Calculated properties

Σ13 (431)[-111] symmetric tilt grain boundary in diamond-cubic C by r2SCAN (remark: from thin grains and few k-points, so it can be tenths of an eV off; the cell has a built-in field) => highest occupied level relative to the bulk valence band maximum -0.15 eV, lowest empty level relative to the bulk conduction band minimum -0.18 eV
Σ83 (735)[11-2] symmetric tilt grain boundary in rock-salt MgO by PBEsol (remark: from thin grains and few k-points, so it can be tenths of an eV off; the two grains' band edges are offset, which narrows the gap) => highest occupied level relative to the bulk valence band maximum 0.37 eV, lowest empty level relative to the bulk conduction band minimum -1.14 eV
Σ5 (001) twist grain boundary in diamond-cubic Si by r2SCAN (remark: from thin grains and few k-points, so it can be tenths of an eV off) => highest occupied level relative to the bulk valence band maximum -0.18 eV, lowest empty level relative to the bulk conduction band minimum 0.11 eV
(211) twin boundary in rutile TiO2 by PBEsol (remark: from thin grains and few k-points, so it can be tenths of an eV off; may depend on the cell's size) => highest occupied level relative to the bulk valence band maximum -0.06 eV, lowest empty level relative to the bulk conduction band minimum 0.09 eV
(121) twin boundary in monoclinic HfO2 by PBEsol (remark: from thin grains and few k-points, so it can be tenths of an eV off) => highest occupied level relative to the bulk valence band maximum 0.04 eV, lowest empty level relative to the bulk conduction band minimum 0.06 eV
(021) twin boundary in monoclinic ZrO2 by PBEsol (remark: from thin grains and few k-points, so it can be tenths of an eV off; a lower structure may exist; may depend on the cell's size) => highest occupied level relative to the bulk valence band maximum -0.11 eV, lowest empty level relative to the bulk conduction band minimum 0.09 eV
the (112)[1-10] symmetric tilt grain boundary in rutile SnO2 by PBEsol (remark: from thin grains and few k-points, so it can be tenths of an eV off) => highest occupied level relative to the bulk valence band maximum 0.21 eV, lowest empty level relative to the bulk conduction band minimum -0.15 eV